Calculated properties

Formula	Case	Method	Remark	Result
bare Pt(111)	reaction Ru(PhEt)(Et-chd) → C16H21Ru* + H* (by C-H scission; Ru(PhEt)(Et-chd) = (1-ethyl-1,4-cyclohexadiene)(ethylbenzene)ruthenium), 1.07 nm² cell	r²SCAN+rVV10	this method missed its lab check on barriers; crowded by its periodic images; its electronic state is in doubt; the adsorbed molecule has a nearly broken bond	activation barrier (from the adsorbed state) 0.81 eV
the aqueous cleavage of the Si-H bond of Si(OSiH3)3-H (a cluster model of silicon's native oxide) by OH⁻	3 further explicit waters, etchant at 1 mol/L, associative path	ωB97M-V/SMD//B3LYP-D4	this method missed its lab check	Gibbs energy of the reactant complex relative to the separated reactants (25 °C) 38.3 kJ/mol; Gibbs energy of the first transition state relative to the separated reactants (Si-O forms and H transfer, 25 °C) 41.0 kJ/mol; Gibbs energy of the first intermediate relative to the separated reactants (adduct, 25 °C) 1.1 kJ/mol; Gibbs energy of the second transition state relative to the separated reactants (Si-H breaks, 25 °C) 46.2 kJ/mol; Gibbs energy of the second intermediate relative to the separated reactants (with the bond broken and a new group on the center, 25 °C) 23.8 kJ/mol; Gibbs energy of the third transition state relative to the separated reactants (2 H transfers, 25 °C) 29.2 kJ/mol